Simulation summary

We ran DFT-PBEsol on a sheet of In2SeS (+1.5% biaxial strain in its plane) (remark: doubtful) and found that its hole mass (harmonic mean over directions) is 3.590 m_e. We ran vdW-DF-cx on ordered W₀.₅Mo₀.₅ (Cmme) (under an applied pressure of 3 GPa) (remark: without LO-TO splitting) and found that its highest zone-center phonon is 265 cm⁻¹.